Computed values

formula & symmetry & system & functional & calculated energy band gap [eV] & observed \\
\hline
diyttrium carbide electride & R-3m & +5.4% shear deformation between [0001] and [11-20] & HSEsol & 0.00 & unstrained Y2C (R-3m): band gap = 0 eV (metallic, no gap) \\
monoclinic C$_{2}$H$_{6}$S$_{6}$ & P2$_{1}$/c & - & HSE06+D3(BJ) & 1.64 & - \\
tetragonal PbAuSeF & P4/nmm & - & HSE06 & 1.20 & - \\
coesite (silica) & - & - & DD-RSH-CAM & 10.43 & SiO2 (amorphous, fused silica): band gap = 9.0 eV (298 K) \\